compound	space group	theory	tuned share of exact exchange at short range [%]	spread of the Wannier function that it's tuned on [Å²]
Sn(OH)Cl	C2/m	an optimally tuned hybrid (PBE-based)	40.8	1.95